Simulation summary

Task: estimate the Boltzmann equation in the hybrid HSE06, with Mg's mass set to 141 result for Mg$_3$TeO$_6$ (space group R-3) (temperature: 300, mass of: Mg, mass: 141.0).
Answer: orientationally averaged κ$_{ph}$ at T = 300 K from the BTE with HSE06 force constants and an artificial mass for one element 5.66 W m-1 K-1, lattice thermal conductivity along the most conductive direction at 300 K from the Boltzmann transport equation (HSE06, atomic mass of one element changed) 5.86 W m-1 K-1, lowest directional κ$_L$ at 300 K from the HSE06 phonon Boltzmann transport equation with one element's mass modified 5.26 W m-1 K-1, lattice thermal conductivity anisotropy ratio κ$_{max}$/κ$_{min}$ at 300 K (BTE, HSE06, one element's mass changed) 1.11, average isotopically pure lattice thermal conductivity at 300 K (BTE, HSE06, atomic mass of one element changed) 5.75 W m-1 K-1 and mean relative phonon linewidth at 300 K (BTE, HSE06, one element's mass changed) 2.56 %

Task: estimate the Boltzmann equation in the hybrid HSE06, with Lu's mass set to 88.9 result for LuInO$_3$ (space group R-3) (temperature: 300, mass of: Lu, mass: 88.9).
Answer: orientationally averaged κ$_{ph}$ at T = 300 K from the BTE with HSE06 force constants and an artificial mass for one element 12.56 W m-1 K-1, lattice thermal conductivity along the most conductive direction at 300 K from the Boltzmann transport equation (HSE06, atomic mass of one element changed) 12.68 W m-1 K-1, lowest directional κ$_L$ at 300 K from the HSE06 phonon Boltzmann transport equation with one element's mass modified 12.33 W m-1 K-1, lattice thermal conductivity anisotropy ratio κ$_{max}$/κ$_{min}$ at 300 K (BTE, HSE06, one element's mass changed) 1.03, average isotopically pure lattice thermal conductivity at 300 K (BTE, HSE06, atomic mass of one element changed) 12.57 W m-1 K-1 and mean relative phonon linewidth at 300 K (BTE, HSE06, one element's mass changed) 1.96 %

Q: What does Boltzmann equation in the hybrid HSE06, with O's mass set to 32 give for TlZnGaO$_4$ (space group R3m) (temperature: 300, grain: 20, mass of: O, mass: 32.0)?
A: The orientationally averaged κ$_{ph}$ at T = 300 K from the BTE with HSE06 force constants and an artificial mass for one element is 9.73 W m-1 K-1, the lattice thermal conductivity along the most conductive direction at 300 K from the Boltzmann transport equation (HSE06, atomic mass of one element changed) is 11.04 W m-1 K-1, the lowest directional κ$_L$ at 300 K from the HSE06 phonon Boltzmann transport equation with one element's mass modified is 7.09 W m-1 K-1, the lattice thermal conductivity anisotropy ratio κ$_{max}$/κ$_{min}$ at 300 K (BTE, HSE06, one element's mass changed) is 1.56, the average isotopically pure lattice thermal conductivity at 300 K (BTE, HSE06, atomic mass of one element changed) is 9.78 W m-1 K-1 and the mean relative phonon linewidth at 300 K (BTE, HSE06, one element's mass changed) is 2.00 %.

Task: estimate the Boltzmann equation in the hybrid HSE06, with Hg's mass set to 65.4 result for MgHgZn$_2$S$_4$ (space group I-42m) (temperature: 300, mass of: Hg, mass: 65.4).
Answer: orientationally averaged κ$_{ph}$ at T = 300 K from the BTE with HSE06 force constants and an artificial mass for one element 7.51 W m-1 K-1, lattice thermal conductivity along the most conductive direction at 300 K from the Boltzmann transport equation (HSE06, atomic mass of one element changed) 7.88 W m-1 K-1, lowest directional κ$_L$ at 300 K from the HSE06 phonon Boltzmann transport equation with one element's mass modified 6.77 W m-1 K-1, lattice thermal conductivity anisotropy ratio κ$_{max}$/κ$_{min}$ at 300 K (BTE, HSE06, one element's mass changed) 1.16, average isotopically pure lattice thermal conductivity at 300 K (BTE, HSE06, atomic mass of one element changed) 7.62 W m-1 K-1 and mean relative phonon linewidth at 300 K (BTE, HSE06, one element's mass changed) 2.10 %

Task: estimate the Boltzmann equation in the hybrid HSE06, with Cu's mass set to 190 result for BaLaCuS$_3$ (space group Pnma) (temperature: 300, mass of: Cu, mass: 190.0).
Answer: orientationally averaged κ$_{ph}$ at T = 300 K from the BTE with HSE06 force constants and an artificial mass for one element 1.39 W m-1 K-1, lattice thermal conductivity along the most conductive direction at 300 K from the Boltzmann transport equation (HSE06, atomic mass of one element changed) 1.74 W m-1 K-1, lowest directional κ$_L$ at 300 K from the HSE06 phonon Boltzmann transport equation with one element's mass modified 1.19 W m-1 K-1, lattice thermal conductivity anisotropy ratio κ$_{max}$/κ$_{min}$ at 300 K (BTE, HSE06, one element's mass changed) 1.46, average isotopically pure lattice thermal conductivity at 300 K (BTE, HSE06, atomic mass of one element changed) 1.39 W m-1 K-1 and mean relative phonon linewidth at 300 K (BTE, HSE06, one element's mass changed) 4.29 %

Task: estimate the Boltzmann equation in the hybrid HSE06, with Ag's mass set to 63.5 result for AgCo$_4$GaSe$_8$ (space group F-43m) (temperature: 300, mass of: Ag, mass: 63.5).
Answer: orientationally averaged κ$_{ph}$ at T = 300 K from the BTE with HSE06 force constants and an artificial mass for one element 10.50 W m-1 K-1, lattice thermal conductivity along the most conductive direction at 300 K from the Boltzmann transport equation (HSE06, atomic mass of one element changed) 10.50 W m-1 K-1, lowest directional κ$_L$ at 300 K from the HSE06 phonon Boltzmann transport equation with one element's mass modified 10.50 W m-1 K-1, lattice thermal conductivity anisotropy ratio κ$_{max}$/κ$_{min}$ at 300 K (BTE, HSE06, one element's mass changed) 1.00, average isotopically pure lattice thermal conductivity at 300 K (BTE, HSE06, atomic mass of one element changed) 10.69 W m-1 K-1 and mean relative phonon linewidth at 300 K (BTE, HSE06, one element's mass changed) 0.71 %

Task: estimate the Boltzmann equation in the hybrid HSE06, with Pt's mass set to 72.6 result for pyrochlore Nd$_2$Pt$_2$O$_7$ (temperature: 300, mass of: Pt, mass: 72.6).
Answer: orientationally averaged κ$_{ph}$ at T = 300 K from the BTE with HSE06 force constants and an artificial mass for one element 11.55 W m-1 K-1, lattice thermal conductivity along the most conductive direction at 300 K from the Boltzmann transport equation (HSE06, atomic mass of one element changed) 11.55 W m-1 K-1, lowest directional κ$_L$ at 300 K from the HSE06 phonon Boltzmann transport equation with one element's mass modified 11.55 W m-1 K-1, lattice thermal conductivity anisotropy ratio κ$_{max}$/κ$_{min}$ at 300 K (BTE, HSE06, one element's mass changed) 1.00, average isotopically pure lattice thermal conductivity at 300 K (BTE, HSE06, atomic mass of one element changed) 11.71 W m-1 K-1 and mean relative phonon linewidth at 300 K (BTE, HSE06, one element's mass changed) 1.47 %

Q: What does Boltzmann equation in the hybrid HSE06, with As's mass set to 31 give for Be$_2$Si$_2$AsP$_3$ (space group C2) (temperature: 300, mass of: As, mass: 31.0)?
A: The orientationally averaged κ$_{ph}$ at T = 300 K from the BTE with HSE06 force constants and an artificial mass for one element is 122.54 W m-1 K-1, the lattice thermal conductivity along the most conductive direction at 300 K from the Boltzmann transport equation (HSE06, atomic mass of one element changed) is 128.25 W m-1 K-1, the lowest directional κ$_L$ at 300 K from the HSE06 phonon Boltzmann transport equation with one element's mass modified is 117.70 W m-1 K-1, the lattice thermal conductivity anisotropy ratio κ$_{max}$/κ$_{min}$ at 300 K (BTE, HSE06, one element's mass changed) is 1.09, the average isotopically pure lattice thermal conductivity at 300 K (BTE, HSE06, atomic mass of one element changed) is 124.74 W m-1 K-1 and the mean relative phonon linewidth at 300 K (BTE, HSE06, one element's mass changed) is 0.20 %.

Task: estimate the Boltzmann equation in the hybrid HSE06, with Hg's mass set to 112.4 result for HgCd$_2$S$_3$ (space group Imm2) (temperature: 300, mass of: Hg, mass: 112.4).
Answer: orientationally averaged κ$_{ph}$ at T = 300 K from the BTE with HSE06 force constants and an artificial mass for one element 4.87 W m-1 K-1, lattice thermal conductivity along the most conductive direction at 300 K from the Boltzmann transport equation (HSE06, atomic mass of one element changed) 4.98 W m-1 K-1, lowest directional κ$_L$ at 300 K from the HSE06 phonon Boltzmann transport equation with one element's mass modified 4.68 W m-1 K-1, lattice thermal conductivity anisotropy ratio κ$_{max}$/κ$_{min}$ at 300 K (BTE, HSE06, one element's mass changed) 1.06, average isotopically pure lattice thermal conductivity at 300 K (BTE, HSE06, atomic mass of one element changed) 4.94 W m-1 K-1 and mean relative phonon linewidth at 300 K (BTE, HSE06, one element's mass changed) 1.81 %

Q: What does Boltzmann equation in the hybrid HSE06, with Ba's mass set to 207.2 give for scheelite-type BaMoO$_4$ (space group I4$_1$/a) (temperature: 300, mass of: Ba, mass: 207.2)?
A: The orientationally averaged κ$_{ph}$ at T = 300 K from the BTE with HSE06 force constants and an artificial mass for one element is 1.94 W m-1 K-1, the lattice thermal conductivity along the most conductive direction at 300 K from the Boltzmann transport equation (HSE06, atomic mass of one element changed) is 2.05 W m-1 K-1, the lowest directional κ$_L$ at 300 K from the HSE06 phonon Boltzmann transport equation with one element's mass modified is 1.73 W m-1 K-1, the lattice thermal conductivity anisotropy ratio κ$_{max}$/κ$_{min}$ at 300 K (BTE, HSE06, one element's mass changed) is 1.18, the average isotopically pure lattice thermal conductivity at 300 K (BTE, HSE06, atomic mass of one element changed) is 1.96 W m-1 K-1 and the mean relative phonon linewidth at 300 K (BTE, HSE06, one element's mass changed) is 2.64 %.

Task: estimate the Boltzmann equation in the hybrid HSE06, with Pt's mass set to 51 result for PtVO$_4$ (space group I4$_1$md) (temperature: 300, mass of: Pt, mass: 51.0) (remark: without scattering by spins).
Answer: orientationally averaged κ$_{ph}$ at T = 300 K from the BTE with HSE06 force constants and an artificial mass for one element 19.62 W m-1 K-1, lattice thermal conductivity along the most conductive direction at 300 K from the Boltzmann transport equation (HSE06, atomic mass of one element changed) 24.71 W m-1 K-1, lowest directional κ$_L$ at 300 K from the HSE06 phonon Boltzmann transport equation with one element's mass modified 17.08 W m-1 K-1, lattice thermal conductivity anisotropy ratio κ$_{max}$/κ$_{min}$ at 300 K (BTE, HSE06, one element's mass changed) 1.45, average isotopically pure lattice thermal conductivity at 300 K (BTE, HSE06, atomic mass of one element changed) 19.64 W m-1 K-1 and lattice thermal conductivity along the a axis at 300 K from the Boltzmann transport equation using HSE06, with the mass of one element altered 17.08 W m-1 K-1

Task: estimate the Boltzmann equation in the hybrid HSE06, with Ga's mass set to 300 result for GaGeO$_3$ (space group P-31m) (temperature: 300, mass of: Ga, mass: 300.0).
Answer: orientationally averaged κ$_{ph}$ at T = 300 K from the BTE with HSE06 force constants and an artificial mass for one element 19.77 W m-1 K-1, lattice thermal conductivity along the most conductive direction at 300 K from the Boltzmann transport equation (HSE06, atomic mass of one element changed) 21.69 W m-1 K-1, lowest directional κ$_L$ at 300 K from the HSE06 phonon Boltzmann transport equation with one element's mass modified 15.93 W m-1 K-1, lattice thermal conductivity anisotropy ratio κ$_{max}$/κ$_{min}$ at 300 K (BTE, HSE06, one element's mass changed) 1.36, average isotopically pure lattice thermal conductivity at 300 K (BTE, HSE06, atomic mass of one element changed) 20.29 W m-1 K-1 and mean relative phonon linewidth at 300 K (BTE, HSE06, one element's mass changed) 1.10 %

Task: estimate the Boltzmann equation in the hybrid HSE06, with Be's mass set to 84 result for BeTe (space group F-43m) (temperature: 300, mass of: Be, mass: 84.0).
Answer: orientationally averaged κ$_{ph}$ at T = 300 K from the BTE with HSE06 force constants and an artificial mass for one element 34.11 W m-1 K-1, lattice thermal conductivity along the most conductive direction at 300 K from the Boltzmann transport equation (HSE06, atomic mass of one element changed) 34.11 W m-1 K-1, lowest directional κ$_L$ at 300 K from the HSE06 phonon Boltzmann transport equation with one element's mass modified 34.11 W m-1 K-1, lattice thermal conductivity anisotropy ratio κ$_{max}$/κ$_{min}$ at 300 K (BTE, HSE06, one element's mass changed) 1.00, average isotopically pure lattice thermal conductivity at 300 K (BTE, HSE06, atomic mass of one element changed) 35.88 W m-1 K-1 and mean relative phonon linewidth at 300 K (BTE, HSE06, one element's mass changed) 0.40 %

Q: What does Boltzmann equation in the hybrid HSE06, with Sn's mass set to 91.2 give for CaSn(BO$_3$)$_2$ (space group R-3) (temperature: 300, mass of: Sn, mass: 91.2)?
A: The orientationally averaged κ$_{ph}$ at T = 300 K from the BTE with HSE06 force constants and an artificial mass for one element is 11.31 W m-1 K-1, the lattice thermal conductivity along the most conductive direction at 300 K from the Boltzmann transport equation (HSE06, atomic mass of one element changed) is 13.19 W m-1 K-1, the lowest directional κ$_L$ at 300 K from the HSE06 phonon Boltzmann transport equation with one element's mass modified is 7.56 W m-1 K-1, the lattice thermal conductivity anisotropy ratio κ$_{max}$/κ$_{min}$ at 300 K (BTE, HSE06, one element's mass changed) is 1.75, the average isotopically pure lattice thermal conductivity at 300 K (BTE, HSE06, atomic mass of one element changed) is 11.60 W m-1 K-1 and the mean relative phonon linewidth at 300 K (BTE, HSE06, one element's mass changed) is 1.19 %.

Task: estimate the Boltzmann equation in the hybrid HSE06, with Mn's mass set to 200.6 result for defect chalcopyrite MnGa$_2$S$_4$ (temperature: 300, mass of: Mn, mass: 200.6) (remark: without scattering by spins).
Answer: orientationally averaged κ$_{ph}$ at T = 300 K from the BTE with HSE06 force constants and an artificial mass for one element 8.16 W m-1 K-1, lattice thermal conductivity along the most conductive direction at 300 K from the Boltzmann transport equation (HSE06, atomic mass of one element changed) 8.25 W m-1 K-1, lowest directional κ$_L$ at 300 K from the HSE06 phonon Boltzmann transport equation with one element's mass modified 7.97 W m-1 K-1, lattice thermal conductivity anisotropy ratio κ$_{max}$/κ$_{min}$ at 300 K (BTE, HSE06, one element's mass changed) 1.04, average isotopically pure lattice thermal conductivity at 300 K (BTE, HSE06, atomic mass of one element changed) 8.20 W m-1 K-1 and lattice thermal conductivity along the a axis at 300 K from the Boltzmann transport equation using HSE06, with the mass of one element altered 8.25 W m-1 K-1

Q: What does Boltzmann equation in the hybrid HSE06, with O's mass set to 64 give for Ga$_2$Si$_2$O$_7$ (space group C2/c) (temperature: 300, mass of: O, mass: 64.0)?
A: The orientationally averaged κ$_{ph}$ at T = 300 K from the BTE with HSE06 force constants and an artificial mass for one element is 6.92 W m-1 K-1, the lattice thermal conductivity along the most conductive direction at 300 K from the Boltzmann transport equation (HSE06, atomic mass of one element changed) is 8.07 W m-1 K-1, the lowest directional κ$_L$ at 300 K from the HSE06 phonon Boltzmann transport equation with one element's mass modified is 6.24 W m-1 K-1, the lattice thermal conductivity anisotropy ratio κ$_{max}$/κ$_{min}$ at 300 K (BTE, HSE06, one element's mass changed) is 1.29, the average isotopically pure lattice thermal conductivity at 300 K (BTE, HSE06, atomic mass of one element changed) is 6.96 W m-1 K-1 and the mean relative phonon linewidth at 300 K (BTE, HSE06, one element's mass changed) is 1.13 %.